optB88-vdW//rev-vdW-DF2 run on adlayer of cod on Al/Cu-terminated η2-CuAl(001) (axes b < c < a), 1.23 nm² cell, cod: 1,5-cyclooctadiene (remark: not checked against measurements) finished: coverage-averaged adsorption energy at 0.8/nm², per adsorbate, negative when stable = -1.54 eV, coverage-averaged adsorption energy at 1.6/nm², per adsorbate, negative when stable = -1.57 eV, coverage-averaged adsorption energy at 2.4/nm², per adsorbate, negative when stable = -1.53 eV